Computed values

1. low-density amorphous InGaZnO₄ (5.24 g/cm³), Zn atom (bonded to 4 O at 1.92 to 2.01 Å), defect-free, melt-quenched sample 1: r2SCAN (remark: such values missed their lab check; a learned potential made the glass; the sign means little, as η is near 1) zinc-67 quadrupolar coupling C_Q 20.3 MHz, ηQ 0.96